Computed values

PBEsol run on ordered In₀.₂₅Ga₀.₇₅As₀.₂₅P₀.₂₅Sb₀.₅ (space group Cm), (010)-oriented surface, slab thickness = 6.3 Å finished: electron affinity = 4.74 eV